{"compound": "amorphous In-Ga-Zn oxide (In:Ga:Zn = 1:4:1)", "system": "Ga atom (bonded to 4 O at 1.82 to 1.88 Å) (the higher in coupling of 2 such), defect-free, quenched sample 7", "method": "r²SCAN", "remark": "such values missed their lab check; a learned potential made the glass", "nuclear quadrupole coupling constant C_Q of ⁷¹Ga [MHz]": 17.5, "quadrupole asymmetry parameter η": 0.27}